First-principles data

When Cl adsorbed on free-standing single-layer 2H-WS2 is calculated with HSE06 (remark: such sites, shapes and spins missed their lab check), the vertical height of Cl above the outermost atomic layer of the monolayer, charge state 0 is 2.45 angstrom, the Q_B(Cl) at q = 0 is -0.31 e, the M_tot (spin only, q = -1) is 0.0 μB, the minimum Cl–S distance for defect charge -1 is 3.07 angstrom, the vertical height of Cl above the outermost atomic layer of the monolayer, charge state -1 is 2.48 angstrom and the Q_B(Cl) at q = -1 is -0.74 e.
We ran HSE06 on an adatom of Cl on free-standing monolayer antimonene (buckled honeycomb) (remark: such sites, shapes and spins missed their lab check) and found that its vertical height of Cl above the outermost atomic layer of the monolayer, charge state 0 is 2.06 angstrom, its Q_B(Cl) at q = 0 is -0.61 e, its M_tot (spin only, q = -1) is 0.0 μB, its minimum Cl–Sb distance for defect charge -1 is 3.01 angstrom, its vertical height of Cl above the outermost atomic layer of the monolayer, charge state -1 is 1.96 angstrom and its Q_B(Cl) at q = -1 is -0.73 e.